DFT results

With DFT-PBEsol, we obtain for FeMn$_3$B$_3$C (space group Pm, no. 6) (remark: doubtful: the cell and its end members may not have kept one structure) an energy of mixing from Mn3FeB4 and Mn3FeC4 in the Pm structure of 21.86 meV/atom.

Calculations on substitutional Ga on the Pb site (site 2 of 3) in Pb$_4$SSe$_3$ (space group Imm2, no. 44) (sublattice concentration 1/16) with DFT-PBEsol yield a substitution energy of 0.83 eV.

With DFT (r2SCAN), we obtain for a neutral Ni vacancy defect (site 1 of 4) in AlNi$_8$Zr$_3$ (space group Cm, no. 8) (supercell of 36 atoms) (remark: doubtful: the result may have an error that comes from the set-up or the analysis) a mean outward shift of the defect site's first shell of neighbours of 0.042 Å.

With DFT (LDA), we obtain for the (100) surface of FeIr2Ni (space group I-4m2) (7.3 Å film) (remark: doubtful: it includes the strain energy of another functional's geometry) a surface energy of 3.54 J/m².